Simulation summary

crystal	system	method	result
film of P6<sub>3</sub>/mmc MoSe<sub>2</sub>(0001) on P-6c2 BaTiSi<sub>3</sub>O<sub>9</sub>(0001)	-	r2SCAN+rVV10	work of separation 0.33 J/m²; shortest distance across 3.11 Å; interface dipole -0.33 eV
Mn_Al or Mn_Ga at the Al<sub>0.5</sub>Ga<sub>0.5</sub>As/GaAs(001) interface	incorporated dose: 1.56x10^14 at/cm2	HSE06 hybrid DFT	energy relative to the main interface site (in place of Ga, in the interior of GaAs) -0.02 eV; energy relative to the main interface site (in place of Ga, in the fourth atomic layer of GaAs) 0.00 eV; energy relative to the main interface site (in place of Ga, in the second atomic layer of GaAs) 0.02 eV; energy relative to the main interface site (in place of Ga, in the interior of Al0.5Ga0.5As) 0.04 eV